DFT results

α-cristobalite SiO2(101) with OSiMe3 and OH coverages of 2.4 and 2.4 nm⁻², C atom (in a molecule with no bond to the surface; bonded to 2 H, N and C) of intact adsorbed (3-aminopropyl)triethoxysilane, surface coverage 0.61 nm⁻² by r2SCAN+rVV10 (remark: one of several forms of this termination) => bond length C-H 1.09 Å, bond length C-N 1.46 Å, bond length C-C 1.52 Å, height above the adsorbate-free surface's top heavy atom -0.9 Å
bare Al(111) slab, C atom (bonded to H and 2 C; one of 2 alike) of intact adsorbed CoCp(CO)2, surface coverage 0.91 nm⁻² by r2SCAN+rVV10 (remark: partly dissociated, with a bond stretched by over 18%) => bond length C-H 1.08 Å, shortest bond length C-C 1.36 Å, longest bond length C-C 1.45 Å, height above the adsorbate-free surface's top heavy atom 3.7 Å
Pt(111), with a quarter layer of O in fcc hollows (2×2), C atom (in C5H5; bonded to H and 2 C, and to Pt of the surface; one of 3 alike) of the adsorbed product of the step RuCp2 → Ru(C5H5)* + C5H5*, coverage 0.94 per nm² by r2SCAN+rVV10 (remark: the program warned about the relaxation's electronic state; the product may have lower forms) => bond length C-H 1.10 Å, shortest bond length C-C 1.50 Å, longest bond length C-C 1.51 Å, bond length C-Pt (to the surface) 2.08 Å, height above the adsorbate-free surface's top heavy atom 0.9 Å
bare Cu(111) slab, C atom (in a molecule with no bond to the surface; bonded to 3 H and C; one of 3 alike) of intact adsorbed NEt3, surface coverage 1.14 nm⁻² by r2SCAN+rVV10 => bond length C-H 1.09 Å, bond length C-C 1.51 Å, height above the adsorbate-free surface's top heavy atom 3.5 Å
hydroxylated α-Al2O3(0001) surface with 15.3 bridging OH groups per nm², C atom (in a molecule with no bond to the surface; bonded to 3 H and O) of intact adsorbed Hf(MeCp)2Me(OMe), surface coverage 0.73 nm⁻² by r2SCAN+rVV10 => bond length C-H 1.10 Å, bond length C-O 1.41 Å, height above the adsorbate-free surface's top heavy atom 2.9 Å
bare Ag(111), C atom (in C2H5Zn; bonded to 2 H, C and Zn) of the adsorbed product of the step ZnEt2 → ZnEt* + Et*, coverage 0.87 per nm² by r2SCAN+rVV10 (remark: the product may have lower forms) => bond length C-H 1.09 Å, bond length C-C 1.53 Å, bond length C-Zn 1.96 Å, height above the adsorbate-free surface's top heavy atom 3.9 Å
bare (111) slab of bixbyite-phase In2O3, C atom (bonded to 3 H and N; one of 8 alike) of intact adsorbed Hf(NMe2)4, surface coverage 0.56 nm⁻² by r2SCAN+rVV10 => bond length C-H 1.10 Å, bond length C-N 1.45 Å, height above the adsorbate-free surface's top heavy atom 2.5 Å
hydroxylated monoclinic ZrO2(-111), with 4.5 bridging OH per nm², C atom (bonded to 3 H and C; one of 6 alike) of intact adsorbed SiH2(NHtBu)2, coverage 0.75 per nm² by r2SCAN+rVV10 (remark: a bond of the surface opens) => bond length C-H 1.09 Å, bond length C-C 1.53 Å, height above the adsorbate-free surface's top heavy atom 2.3 Å
β-Si3N4(0001) slab terminated by 6.0 NH2 and 6.0 NH per square nanometer of surface, C atom (in a molecule with no bond to the surface; bonded to 3 H and C; one of 2 alike) of intact adsorbed Hf(MeCp)2Me(OMe), surface coverage 0.67 nm⁻² by r2SCAN+rVV10 => bond length C-H 1.09 Å, bond length C-C 1.49 Å, height above the adsorbate-free surface's top heavy atom 2.5 Å
hydroxylated monoclinic HfO2(-111) surface (2.3 terminal OH/nm², 2.3 bridging OH/nm²), C atom (in C4H12NSi; bonded to 2 H, N and C; one of 2 alike) of the adsorbed product of the step O-H* + SiH2(NEt2)2 → O-SiH2(NEt2)* + HNEt2, surface coverage 0.76 nm⁻² by r2SCAN+rVV10 (remark: the product may have lower forms) => bond length C-H 1.09 Å, bond length C-N 1.51 Å, bond length C-C 1.52 Å, height above the adsorbate-free surface's top heavy atom 1.2 Å
hydroxylated hexagonal La2O3(0001) surface at a coverage of 10.0 OH nm⁻², C atom (in CHO2; bonded to H and 2 O) of the adsorbed product of the step OH* + HCOOH → O2CH* + H2O, surface coverage 0.83 nm⁻² by r2SCAN+rVV10 (remark: one of several forms of this termination; the surface is metastable, as it has a lower form; the product may have lower forms) => bond length C-H 1.11 Å, shortest bond length C-O 1.24 Å, longest bond length C-O 1.27 Å, height above the adsorbate-free surface's top heavy atom 1.1 Å
bare GaAs(110), C atom (bonded to H, O and 2 C) of intact adsorbed iPrOH, coverage 0.74 per nm² by r2SCAN+rVV10 => bond length C-H 1.09 Å, bond length C-O 1.47 Å, bond length C-C 1.51 Å, height above the adsorbate-free surface's top heavy atom 2.5 Å
(10-10)-oriented AlN whose outermost Al atoms each carry one NH2 and whose outermost N atoms each carry one H, C atom (in C2H8AlN2; bonded to 2 H, C and Al) of the adsorbed product of the step N-AlEt2* + N2H4 → N-AlEt(NHNH2)* + C2H6 (earlier: AlEt3 monomer binds at N-H and loses Et as C2H6), surface coverage 1.08 nm⁻² by r2SCAN+rVV10 (remark: the product may have lower forms) => bond length C-H 1.10 Å, bond length C-C 1.54 Å, bond length C-Al 2.00 Å, height above the adsorbate-free surface's top heavy atom 1.4 Å
anatase TiO2(101) fluorinated to 5.2 terminal and 5.2 bridging F per nm², C atom (bonded to 2 H, O and C) of intact adsorbed EtOH, surface coverage 0.86 nm⁻² by r2SCAN+rVV10 => bond length C-H 1.09 Å, bond length C-O 1.46 Å, bond length C-C 1.51 Å, height above the adsorbate-free surface's top heavy atom 1.3 Å
Ge(100)-(2×1) slab with one OH at the same end of every dimer in a row and one H at the opposite end, C atom (in C6H18N3Ti; bonded to 3 H and N; one of 6 alike) of the adsorbed product of the step O-H* + Ti(NMe2)4 → O-Ti(NMe2)3* + HNMe2, surface coverage 0.78 nm⁻² by r2SCAN+rVV10 (remark: the product may have lower forms) => bond length C-H 1.10 Å, bond length C-N 1.45 Å, height above the adsorbate-free surface's top heavy atom 1.1 Å
unpassivated Si(111) surface in the 2×2 adatom–rest-atom structure, C atom (bonded to 2 H, C and S) of intact adsorbed EtSH, surface coverage 0.65 nm⁻² by r2SCAN+rVV10 (remark: the real surface's full reconstruction is left out; at best metastable, as a reacted form is lower) => bond length C-H 1.09 Å, bond length C-C 1.52 Å, bond length C-S 1.84 Å, height above the adsorbate-free surface's top heavy atom 2.5 Å